Crystal	Symmetry	Method	Remark	Result
BaSr2Sc2O6	I4/mmm	SCAN+rVV10	-	orientationally averaged effective hole mass (harmonic average) 1.356 mₑ
PbGe₃O₈	P2, monoclinic	PBEsol	doubtful	orientationally averaged effective hole mass (harmonic average) 2.519 mₑ
Ac4Cu4O4SeS3	I4mm	r2SCAN	-	orientationally averaged effective hole mass (harmonic average) 0.804 mₑ; alloy formation enthalpy from the P4/nmm parent compounds AcCuOS and AcCuOSe -0.332 meV/atom
ordered In₀.₇₅Ga₀.₂₅Se₀.₇₅S₀.₂₅	Pmc2₁, orthorhombic	r2SCAN+D4	-	orientationally averaged effective hole mass (harmonic average) 0.289 mₑ
Al₃ScAs₄S₁₆	I4̄, tetragonal	r2SCAN+D3(BJ)-ATM	-	orientationally averaged effective hole mass (harmonic average) 1.602 mₑ; ω_max(Γ) of the simulation cell 481.1 cm-1
Hf₂ZrSe₅S	Cm, monoclinic	r2SCAN	-	orientationally averaged effective hole mass (harmonic average) 0.590 mₑ
Y₆C₃Br₄Cl₂	P1̄, triclinic	r2SCAN+D3(BJ)	doubtful	orientationally averaged effective hole mass (harmonic average) 1.113 mₑ
Sr5SSe4	I4/mmm	LDA	-	orientationally averaged effective hole mass (harmonic average) 0.419 mₑ
Ga2Te5	I4/m	r2SCAN+D3(BJ)	-	orientationally averaged effective hole mass (harmonic average) 0.423 mₑ
ordered Mg₀.₂Cd₀.₈S₀.₆Se₀.₄	R3m, rhombohedral	r2SCAN+D3(BJ)	-	orientationally averaged effective hole mass (harmonic average) 0.399 mₑ
ordered Cs₀.₅Rb₀.₅HCl₂	I422, tetragonal	r2SCAN+SOC	doubtful	orientationally averaged effective hole mass (harmonic average) 1.650 mₑ
ordered Cd₀.₅Zn₀.₅S	Cm, monoclinic	PBEsol	-	orientationally averaged effective hole mass (harmonic average) 0.417 mₑ
ZnLiKTe₂	I4̄m2, tetragonal	r2SCAN	doubtful	orientationally averaged effective hole mass (harmonic average) 0.704 mₑ
ordered MgSe₀.₅Te₀.₅	P4/mmm, tetragonal	PBEsol	doubtful	orientationally averaged effective hole mass (harmonic average) 0.315 mₑ
ordered Ga₀.₄Al₀.₅In₀.₁P₀.₄Sb₀.₆	Cm, monoclinic	r2SCAN	-	orientationally averaged effective hole mass (harmonic average) 0.208 mₑ; alloy formation enthalpy from the R3m parent compounds Ga₂Al₃P₂Sb₃ and Ga₂In₃P₂Sb₃ 8.078 meV/atom
K2TeBr4I2	C2/m	r2SCAN	-	orientationally averaged effective hole mass (harmonic average) 1.260 mₑ